Computed values

WC predicts that tetragonal perovskite PbTiO3 has a computed minimum direct band gap of 2.196 eV.

revPBE predicts that ordered Mg0.25Cd0.75Se (Amm2) (-3% uniaxial strain along [100]) has an average volume per atom of 29.6 Å3/atom.

MACE-MPA-0 (machine-learned potential) gives Fe7W (Im-3m) a lowest zone-centre optic mode frequency (negative when imaginary) of 129.4 cm⁻¹.

PBE+D3(BJ) predicts that LiAuTe (Fddd) has an average volume per atom of 24.7 Å3/atom.

r²SCAN predicts that a freestanding sheet of ordered Hf0.5Zr0.5NBr (+6% uniaxial strain in its plane, at right angles to a shortest lattice vector) (remark: doubtful) has a VBM depth below vacuum of 6.60 eV.

LAK gives alpha-CsPbBr3 (+2.25% shear strain between [001] and [110]) an electron band mass of 0.26 m_0.

PBE+U predicts that Y4Ni3O10 (I4/mmm) has a length of lattice vector a of 3.774 Å and a c lattice constant of 26.93 Å.

MACE-MPA-0 (machine-learned potential) predicts that a freestanding sheet of WPI (+3% biaxial strain in its plane) has a lowest zone-centre optic mode frequency (negative when imaginary) of 82.91 cm⁻¹.

MACE-MPA-0 (machine-learned potential) gives MgPbSe2 (R-3m) an enthalpy of formation of -0.87 eV atom⁻¹.

HSE06@PBE predicts that GaYN2 (Cm) has a computed minimum direct band gap of 2.263 eV.

r2SCAN+D3(BJ) gives ordered W0.5Mo0.5S1.75Se0.25 (Pm) (-0.8% biaxial strain in the (001) plane) (remark: doubtful) an electron band mass of 0.71 m_0.

GGA-PBE predicts that MnRuPtCo (P4mm) (on the lattice of MnFePtCo) has a net magnetization of 1.42 μB/atom.